DFT results

According to HSE06+D3, a 2D sheet of Cl3 Li1 Zn1 [C2/m, No. 12] (2 layers) has an average nearest-neighbor distance of 2.305 Å, a height difference Δz between the highest and lowest atoms of 18.35 Å and an average interlayer spacing of 10.08 Å.
At the r2SCAN level, an In1 Ru4 Sc5(101) slab [P4/mmm, No. 123] (9.4 Å film) shows an average nearest-neighbor distance of 2.653 Å, a geometric slab thickness excluding atomic radii of 8.616 Å and a closest atom–atom distance of 2.519 Å.
At the HSE06 level, the (010) surface of CaZrO3 [Cmcm] (5.2 Å film) shows an average nearest-neighbor distance of 2.078 Å, a geometric slab thickness excluding atomic radii of 4.241 Å and a closest atom–atom distance of 2.042 Å.
At the r2SCAN level, a Ga1 Ti3 Zn2(100) slab [Cmmm, No. 65] (4.0 Å film) shows an average nearest-neighbor distance of 2.668 Å, a geometric slab thickness excluding atomic radii of 2.027 Å and a closest atom–atom distance of 2.650 Å.
At the PBEsol level, a (001) film of Sc5Bi4Se (about 15 Å thick (on the ordered crystal's own axes), with Sb for the outermost Bi) shows an average nearest-neighbor distance of 2.831 Å, a height difference Δz between the highest and lowest atoms of 11.64 Å and a shortest interatomic distance between a substituted site and the remainder of the film of 2.927 Å.
At the r2SCAN level, an Al2 Cu1 Pt1 Ti2(11-20) slab [P-6m2, No. 187] (6.5 Å film) shows an average nearest-neighbor distance of 2.563 Å, a geometric slab thickness excluding atomic radii of 4.785 Å and a closest atom–atom distance of 2.412 Å.
At the PBEsol level, a (001) thin film of Ag5 Au6 In1 (about 12 Å thick ({110} on the underlying tetragonal axes), with Hg for the outermost Au) shows an average nearest-neighbor distance of 2.857 Å, a height difference Δz between the highest and lowest atoms of 10.65 Å and a shortest interatomic distance between a substituted site and the remainder of the film of 2.881 Å.
At the r2SCAN level, the (110) surface of Ta5W4Mo [P4/mmm] (9.1 Å film) shows an average nearest-neighbor distance of 2.739 Å, a geometric slab thickness excluding atomic radii of 6.795 Å and a closest atom–atom distance of 2.726 Å.